DFT results

the gas-phase reaction Mg(iPr)2 → MgH(iPr) + propene was studied in transition-state theory on PBE0-D3(BJ) (remark: not checked against measurements), where its log10 of the high-pressure rate constant in s⁻¹ (200 °C) equals -0.8, its log10 of the high-pressure rate constant in s⁻¹ (300 °C) equals 1.7 and its log10 of the high-pressure rate constant in s⁻¹ (400 °C) equals 3.4.
the gas-phase reaction SiH3(OSiMe3) → SiH2 + SiMe3(OH) was studied in transition-state theory on ωB97M(2)//PBE0-D3(BJ) (remark: not checked against measurements), where its log10 of the high-pressure rate constant in s⁻¹ (200 °C) equals -24.1, its log10 of the high-pressure rate constant in s⁻¹ (300 °C) equals -17.5 and its log10 of the high-pressure rate constant in s⁻¹ (400 °C) equals -12.9.